DFT results

NaKTl₂Br₄ in Cmmm, No. 65 by DFT (PBEsol) (remark: doubtful) => hole effective mass (harmonic mean over directions) 0.316 m₀
Si₂AsN₃ in P2₁, No. 4 by r2SCAN meta-GGA => hole effective mass (harmonic mean over directions) 0.790 m₀
dicalcium germanate in Ama2, No. 40 by r2SCAN meta-GGA => hole effective mass (harmonic mean over directions) 1.208 m₀
CsRhSe₂ in R3m, No. 160 by TASK => hole effective mass (harmonic mean over directions) 1.110 m₀
Li₂MgHgF₆ in R3, No. 146 by rev-vdW-DF2 => hole effective mass (harmonic mean over directions) 3.681 m₀
ZnAl₂SnO₆ in R3, No. 146 by r²SCAN+D3(BJ)-ATM => hole effective mass (harmonic mean over directions) 2.005 m₀
CsYLuF7 in Amm2 by TPSS (remark: doubtful) => hole effective mass (harmonic mean over directions) 5.861 m₀
Ba₃SrGe₂Se₈ in Pm, No. 6 by DFT (PBEsol) => hole effective mass (harmonic mean over directions) 0.370 m₀, maximum zone-centre phonon frequency ω_max of the modelled cell 289.0 cm^-1
Cs₂Rb₂Br₃I in Cmmm, No. 65 by r2SCAN meta-GGA (remark: doubtful) => hole effective mass (harmonic mean over directions) 2.113 m₀
Rb₂TlSbO₄ in Imm2, No. 44 by mBEEF (remark: doubtful) => hole effective mass (harmonic mean over directions) 1.425 m₀
MgPb₄Se₅ in R3m, No. 160 by r2SCAN meta-GGA => hole effective mass (harmonic mean over directions) 0.736 m₀
Cd3ZnSe3Te in Cm by GLLB-SC => hole effective mass (harmonic mean over directions) 0.262 m₀
La₂ScAlO₆ in P6̄m2, No. 187 by TASK => hole effective mass (harmonic mean over directions) 1.556 m₀
Cd₃ZnS₃Se in Pm, No. 6 by DFT-LDA => hole effective mass (harmonic mean over directions) 0.277 m₀
ZnIn₂HfO₆ in R3, No. 146 by DFT (PBEsol) => hole effective mass (harmonic mean over directions) 1.491 m₀, Voigt–Reuss–Hill shear modulus 54.10 GPa, polycrystalline Young's modulus (Hill) 146.1 GPa, c11 277.1 GPa, c12 150.1 GPa
NaPbIrH6 in F-43m by r2SCAN meta-GGA (remark: doubtful) => hole effective mass (harmonic mean over directions) 2.225 m₀
Sr6Al4As5P3 in P1 by r2SCAN meta-GGA => hole effective mass (harmonic mean over directions) 0.361 m₀, maximum zone-centre phonon frequency ω_max of the modelled cell 393.2 cm^-1, formation energy referenced to the C2/c phases of Sr₃Al₂P₄ and Sr₃Al₂As₄ -1.299 meV atom⁻¹
strontium zincate in P3₁21, No. 152 by SCAN+rVV10 => hole effective mass (harmonic mean over directions) 2.482 m₀
LiSrSb in P4/nmm, No. 129 by r²SCAN+SOC (remark: doubtful) => hole effective mass (harmonic mean over directions) 0.277 m₀
SrAg₂GeS₃Se in P1, No. 1 by HISS => hole effective mass (harmonic mean over directions) 0.420 m₀
SrRuZnH₆ in R3m, No. 160 by r²SCAN+D3(BJ)+SOC => hole effective mass (harmonic mean over directions) 6.212 m₀
Zr3Si4C7 in R3m by r²SCAN+rVV10+SOC => hole effective mass (harmonic mean over directions) 1.618 m₀
TlLiZn₃O₄ in Cm, No. 8 by DFT-LDA => hole effective mass (harmonic mean over directions) 0.821 m₀
Zn3In3AsP2Te3 in Cm by r2SCAN meta-GGA => hole effective mass (harmonic mean over directions) 0.205 m₀, maximum zone-centre phonon frequency ω_max of the modelled cell 326.9 cm^-1, formation energy referenced to the R3m phases of ZnInAsTe and ZnInPTe 0.029 meV atom⁻¹
Ga₄P₂AsSb in I4̄, No. 82 by r2SCAN meta-GGA => hole effective mass (harmonic mean over directions) 0.201 m₀, Voigt–Reuss–Hill shear modulus 48.40 GPa, polycrystalline Young's modulus (Hill) 118.8 GPa, c11 118.6 GPa, c12 48.76 GPa
CsRbLi₂HfSe₄ in P2, No. 3 by DFT (PBEsol) => hole effective mass (harmonic mean over directions) 0.945 m₀, Voigt–Reuss–Hill shear modulus 10.25 GPa, polycrystalline Young's modulus (Hill) 25.53 GPa, maximum zone-centre phonon frequency ω_max of the modelled cell 400.1 cm^-1, formation energy referenced to the C222 phases of Cs₂Li₂HfSe₄ and Rb₂Li₂HfSe₄ 1.091 meV atom⁻¹, Poisson's ratio νH in the Hill approximation 0.246
Ca₂SrBr₆ in P6̄2m, No. 189 by DFT (PBEsol) (remark: doubtful) => hole effective mass (harmonic mean over directions) 0.805 m₀
Mg₅S₂SeTe₂ in R3m, No. 160 by r²SCAN+D3(BJ)-ATM => hole effective mass (harmonic mean over directions) 0.538 m₀
SbTaO₄ in Pnc2, No. 30 by DFT (PBEsol) (remark: doubtful) => hole effective mass (harmonic mean over directions) 1.164 m₀
BaCaHgF₆ in Imm2, No. 44 by r²SCAN+D4 (remark: doubtful) => hole effective mass (harmonic mean over directions) 7.883 m₀
Mg₃BeO₄ in P6₃mc, No. 186 by BLYP => hole effective mass (harmonic mean over directions) 1.163 m₀
Sc₃GaInN₅ in Imm2, No. 44 by r2SCAN meta-GGA => hole effective mass (harmonic mean over directions) 0.520 m₀, maximum zone-centre phonon frequency ω_max of the modelled cell 657.2 cm^-1